Computed values

Task: estimate the rev-vdW-DF2//r2SCAN+rVV10 result for HfCl4 adsorbed on a full inhibitor layer of butylamine (bound by BuNH2 → C4H10N* + ½ H2; 2.5 per nm²) on bare Ru(0001) surface (lateral cell area: 1.57 nm²) (remark: not checked against measurements).
Answer: non-dissociative adsorption energy (negative if bound) -0.81 eV

Q: What does HSE give for Hg2 Pt1 in P4/mmm (at the r2SCAN equilibrium geometry) (remark: the lattice has imaginary phonons at 295 K in one or more functionals)?
A: The product of bulk resistivity and electron mean free path for current along a, with constant mean free path is 11.9 ×10⁻¹⁶ Ω m², the ρλ along the c axis at constant λ is 18.2 ×10⁻¹⁶ Ω m² and the resistivity times electron mean free path (same λ for all states, from the directional mean of the conductivity) is 13.5 ×10⁻¹⁶ Ω m².

Q: What does PBE0-D3(BJ)//ωB97X-D3(BJ) give for the gas-phase dissociation InCl3(NMe3) → InCl3 + NMe3 (remark: not checked against measurements)?
A: The bond dissociation energy (BDE) at 0 K is 1.52 eV.

Q: What does PBE0-D3(BJ)//ωB97X-D3(BJ) give for the gas-phase dissociative electron attachment e⁻ + GaMe3(NHMe2) → GaMe2(NHMe2)⁻ (as loosely held pieces) + CH3 (remark: not checked against measurements)?
A: The 0 K thermochemical limit for the reaction is 2.73 eV.

Q: What does B2GP-PLYP-D3(BJ)//ωB97X-D3(BJ) give for the gas-phase dissociative electron attachment e⁻ + Se(vinyl)2 → Se(vinyl)⁻ + C2H3 (remark: not checked against measurements)?
A: The 0 K thermochemical limit for the reaction is 0.99 eV.

Task: estimate the HSE result for interstitial C in B-Ta₂O₅ (chemical potentials referenced to the elemental phases) (remark: a lower state may be missing; not checked against measurements).
Answer: defect formation energy with E_F halfway between the VBM and CBM 0.20 eV, equilibrium charge state for a mid-gap Fermi level 4 e, formation energy E_f of the defect with charge +4 for a Fermi level at the top of the valence band -9.32 eV, formation energy E_f of the defect with charge 0 for a Fermi level at the top of the valence band 4.95 eV and formation energy E_f of the defect with charge -2 for a Fermi level at the top of the valence band 12.88 eV

Task: estimate the transition-state theory on optB88-vdW//r2SCAN+rVV10 result for the reaction [CH3O3S]* + Ru(tmm)(CO)3 → [CH3O3S]Ru(tmm)(CO)2* + CO (Ru(tmm)(CO)3 = tricarbonyl(trimethylenemethane)ruthenium) at a full inhibitor layer of methanesulfonic acid (bound by MeSO3H + NH2* → CH3SO3* + NH3; 3.4 per nm²), less one molecule per cell, on amorphous Si3N4 with 4.3 NH2 and 4.3 NH per nm² (1.16 nm² cell, gas at 10 Pa) (remark: not checked against measurements; an unconfirmed saddle; its edge-sharing tetrahedra may be unusually reactive; one patch of a glass that a learned potential made; the slab has a lower form; with estimated vibrations).
Answer: Arrhenius activation energy of the reaction from the adsorbed state at 250 °C 1.86 eV, log10 of the first-order rate constant for reaction of the adsorbed species, in s⁻¹, at 250 °C -4.4, log10 of the reverse rate constant in s⁻¹ at 250 °C 8.1 and log10 of the reaction probability per surface collision at 250 °C -15.0

Task: estimate the r2SCAN-D4//PBE0-D3(BJ) result for the gas-phase reaction [Li(OH)]2 → 2 Li(OH) (remark: not checked against measurements).
Answer: dissociation enthalpy at 298 K 256.4 kJ mol⁻¹